TaCuZn2 [P4mm]
functional: PBEsol
remark: without LO-TO splitting
highest phonon wavenumber at q = 0 (without LO–TO splitting): 218 cm⁻¹